Calculated properties

crystal	space group	case	functional	remark	result
B₅P₂AsSb₂(100)	C2	7.7 Å film	HSE06	-	theoretical smallest valence-to-conduction band gap at the same k-point 0.796 eV
MgAl₂Se₄	R3̄m	two-dimensional crystal, 2 layers	rVV10	-	E_vac − E_CBM 4.1 eV
PtPd₃Bi₈(0001)	R3̄	11.7 Å film	r²SCAN+SOC	doubtful: it includes the strain energy of another functional's geometry	surface energy γ 0.7 J m⁻²
PdTeI(001)	P4₂/mmc	8.4 Å film	HSE06	-	E_vac − EF 4.8 eV